{"compound": "SrAg3Au8", "space_group": "R3m", "method": "r2SCAN meta-GGA", "average Bader volume of Sr [Å³]": 17.5, "average Bader volume of Ag [Å³]": 19.6, "average Bader volume of Au [Å³]": 20.3}
{"compound": "orthorhombic MnSb3", "space_group": "Pnma", "method": "r2SCAN meta-GGA", "average Bader volume of Mn [Å³]": 14.4, "average Bader volume of Sb [Å³]": 32.1}
{"compound": "Ca2Ni4ZnGa3", "space_group": "P-4m2", "method": "r2SCAN meta-GGA", "average Bader volume of Ca [Å³]": 13.3, "average Bader volume of Ni [Å³]": 17.1, "average Bader volume of Zn [Å³]": 15.8, "average Bader volume of Ga [Å³]": 17.6}
{"compound": "monoclinic KGeNbO5", "space_group": "C2/c", "method": "r2SCAN meta-GGA", "average Bader volume of K [Å³]": 17.3, "average Bader volume of Ge [Å³]": 8.1, "average Bader volume of Nb [Å³]": 9.0, "average Bader volume of O [Å³]": 15.2}